DFT results

Compound	System	Method	Remark	Result
amorphous In-Zn oxide (In:Zn = 2:1)	O atom (neighbours In at 2.12 Å (which has 5 O), In at 2.15 Å (6 O), In at 2.39 Å (6 O), In at 2.40 Å (6 O)), defect-free, quenched sample 2	r²SCAN ΔSCF	not checked against measurements; a learned potential made the glass	core-level O 1s binding-energy shift (relative to its element's mean in the defect-free film) 0.36 eV
amorphous-phase HfO<sub>2</sub>, θ(F) = 6.7 nm⁻²	reaction Hf(hfac)* + 3 F* → Hf vacancy + HfF3(hfac)(g) at a top Hf atom (originally bonded to 5 F and 1 O), cell area 1.19 nm²	RPBE//r²SCAN+rVV10	not checked against measurements; a state may be metastable; one patch of a glass that a learned potential made; the surface is metastable, as it has a lower form	desorption energy of the etch product 0.83 eV